Compound; Symmetry; Case; Theory; Result
lanthanum nickel germanide (LaNi3Ge2); P6_3/mmc, No. 194; (10-12) face, nonmagnetic calculation; r2SCAN meta-GGA; surface energy 1.49 J/m2
scandium silicide (Sc5Si4); P4_12_12, No. 92; -; r2SCAN meta-GGA; "Wulff shape elongation 1; degree of flatness of the equilibrium particle shape 1.02; area fraction of the dominant facet family in the Wulff shape 28 %; weighted surface energy of the Wulff shape 1.476 J/m2; energy of formation for a particle 5 nanometres in size -0.610 eV atom⁻¹; ECS sphericity 0.97"